PBE0@PBE gives BN (P63/mmc) (+2% biaxial strain in the (0001) plane) a computed VBM–CBM gap of 5.43 eV. Experiment gives unstrained BN (hexagonal, P63/mmc) a band gap of 6.0 eV (direct). DFT (r2SCAN) predicts that AlIn3B2N6 (Cm) has a computed VBM–CBM gap of 1.02 eV.